HSE06+D3(BJ) gives Ga₂Si₄O₁₁ (space group P1̄, triclinic) (remark: doubtful) a harmonic mean of the directional hole effective masses of 4.608 m_e.
r²SCAN gives Ge₂BiAsSe₅ (space group Cm, monoclinic) (remark: doubtful: the gap is so narrow that the bands may be inverted) a harmonic mean of the directional hole effective masses of 0.236 m_e.
PBEsol predicts that the tantalum cobalt silicide TaCoSi (space group F4̄3m, cubic) (remark: doubtful) has a harmonic mean of the directional hole effective masses of 0.678 m_e.
r²SCAN gives Ca2CdZnSe4 (space group R3m) a harmonic mean of the directional hole effective masses of 0.538 m_e.
optB88-vdW gives K₂PtF₄Cl₂ (space group I4/mmm, tetragonal) (remark: doubtful) a harmonic mean of the directional hole effective masses of 2.122 m_e.
r²SCAN predicts that Mg₅S₂Se₂Te (space group R3m, rhombohedral) has a harmonic mean of the directional hole effective masses of 0.510 m_e.
EV93 gives the scandium niobium oxide ScNbO₄ (space group C2/m, monoclinic) a harmonic mean of the directional hole effective masses of 6.268 m_e.
PBEsol predicts that Cd₂SnSiP₄ (space group I4̄, tetragonal) has a harmonic mean of the directional hole effective masses of 0.293 m_e, a Hill-averaged shear modulus GH of 34.26 GPa, a VRH Young's modulus of 88.86 GPa, a single-crystal elastic constant C11 of 105.5 GPa and a single-crystal elastic constant C12 of 55.87 GPa.
PBEsol gives InAsSSe3 (space group P1) a harmonic mean of the directional hole effective masses of 0.297 m_e, a Hill-averaged shear modulus GH of 10.04 GPa, a VRH Young's modulus of 25.95 GPa, a ν_VRH of 0.293 and a longitudinal wave velocity of the polycrystalline aggregate of 2.704 km/s.
r²SCAN predicts that Cd₃AlGa₂Sb₃Te₃ (space group Cm, monoclinic) has a harmonic mean of the directional hole effective masses of 0.116 m_e and an energy relative to the composition-weighted average of CdAlSbTe and CdGaSbTe in their R3m forms of 0.845 meV atom⁻¹.
PBEsol predicts that PbZn3TeSSe2 (space group Cm) has a harmonic mean of the directional hole effective masses of 0.646 m_e, a Hill-averaged shear modulus GH of 17.82 GPa, a VRH Young's modulus of 47.30 GPa, a maximum zone-centre phonon frequency ω_max of the modelled cell of 276.0 1/cm, a ν_VRH of 0.328 and a longitudinal wave velocity of the polycrystalline aggregate of 3.410 km/s.
r²SCAN predicts that GaBP2 (space group P-4m2) has a harmonic mean of the directional hole effective masses of 0.244 m_e.
vdW-DF2 gives RbKPdBr₂Cl₂ (space group P2/m, monoclinic) (remark: doubtful) a harmonic mean of the directional hole effective masses of 2.969 m_e.
PBEsol+U predicts that Cd₂HgS₂Se (space group Imm2, orthorhombic) (remark: doubtful: the gap is so narrow that the bands may be inverted) has a harmonic mean of the directional hole effective masses of 0.082 m_e.
BEEF-vdW predicts that Mg₄Se₃Te (space group R3m, rhombohedral) has a harmonic mean of the directional hole effective masses of 0.531 m_e, a Hill-averaged shear modulus GH of 15.95 GPa, a VRH Young's modulus of 42.34 GPa, a single-crystal elastic constant C11 of 66.94 GPa and a single-crystal elastic constant C12 of 29.64 GPa.
MN15-L gives MgZn₃Se₃Te (space group P3m1, trigonal) a harmonic mean of the directional hole effective masses of 0.338 m_e.
MS0 gives SrGeSSe (space group P4/mmm) a harmonic mean of the directional hole effective masses of 0.124 m_e.
r2SCAN+D3(BJ) predicts that HfZrTiTeS₅ (space group P1, triclinic) has a harmonic mean of the directional hole effective masses of 0.371 m_e, a maximum zone-centre phonon frequency ω_max of the modelled cell of 329.1 1/cm and an energy relative to the composition-weighted average of HfZrTiS₆ and HfZrTiTe₆ in their R3 forms of 10.71 meV atom⁻¹.
r2SCAN+rVV10 gives Mn3V2O8 (space group P-1) (remark: doubtful) a harmonic mean of the directional hole effective masses of 0.978 m_e.
BEEF-vdW predicts that SrPtSO₆ (space group P312, trigonal) has a harmonic mean of the directional hole effective masses of 3.357 m_e, a Hill-averaged shear modulus GH of 50.92 GPa, a VRH Young's modulus of 132.4 GPa, a single-crystal elastic constant C11 of 241.1 GPa and a single-crystal elastic constant C12 of 119.0 GPa.
PBEsol gives Ba₄TeO₃ (space group Pm3̄m, cubic) a harmonic mean of the directional hole effective masses of 0.440 m_e, a Hill-averaged shear modulus GH of 28.75 GPa, a VRH Young's modulus of 72.23 GPa, a maximum zone-centre phonon frequency ω_max of the modelled cell of 222.6 1/cm, a ν_VRH of 0.256 and a longitudinal wave velocity of the polycrystalline aggregate of 4.025 km/s.
LDA gives the cesium magnesium silver telluride CsMgAgTe₂ (space group I4̄m2, tetragonal) a harmonic mean of the directional hole effective masses of 0.408 m_e.
r²SCAN predicts that the strontium lead selenide SrPb₄Se₅ (space group Immm, orthorhombic) has a harmonic mean of the directional hole effective masses of 0.215 m_e.
r²SCAN gives the radium palladium oxide RaPdO₃ (space group P6₃mc, hexagonal) a harmonic mean of the directional hole effective masses of 1.839 m_e.